Computed values

Compound; Symmetry; System; Theory; Result
PbGeC2; P-4m2; in the PbSiC2 lattice; DFT-LDA; theoretical E_gap 1.32 eV
KGe3P3; Pmc21; -; DFT-LDA; average volume per atom 23.9 Å^3/atom